First-principles data

r2SCAN+rVV10 with HSE06 band edges gives a TbHg(110) (Pm-3m)/AlGaN2(100) (Pmc21) [wurtzite (11-20)] stack (remark: this method failed a lab check: a barrier's change between two metals on one substrate; 4f levels left out) a φBn of 2.08 eV and a φBp of 2.31 eV. r2SCAN+rVV10 with HSE06 band edges predicts that the LiTaO3(10−10) (lithium niobate type)–Rh(111) interface has a φBn of 1.87 eV. r2SCAN+rVV10 with HSE06 band edges predicts that a ZrTe(10-10) (P-6m2)/BeS(110) (F-43m) stack (remark: this method failed a lab check: a barrier's change between two metals on one substrate) has a φBn of 1.46 eV and a φBp of 2.62 eV. r2SCAN+rVV10 with HSE06 band edges predicts that Pm-3m LaPd3(100) on Pnma MoO3(100) (remark: this method failed a lab check: a barrier's change between two metals on one substrate) has a φBn of 0.23 eV and a φBp of 2.98 eV. r2SCAN+rVV10 with HSE06 band edges gives a Ti2O3(0001) (R-3c)/SnSe2(0001) (P-3m1) stack (remark: this method failed a lab check: a barrier's change between two metals on one substrate) a φBn of 0.18 eV and a φBp of 1.09 eV. r2SCAN+rVV10 with HSE06 band edges predicts that a Fe(110) (Im-3m)/4H SiC(10-10) stack (remark: this method failed a lab check: a barrier's change between two metals on one substrate) has a φBn of 1.63 eV and a φBp of 1.51 eV. r2SCAN with HSE06 band edges predicts that the Hf2Pd/AlN(0001) interface (remark: this method failed its lab check) has a φBn of 2.85 eV and a φBp of 2.76 eV. r2SCAN with HSE06 band edges gives the Hf5Si3/Si(111) interface (remark: this method failed its lab check) a φBn of 0.47 eV and a φBp of 0.65 eV.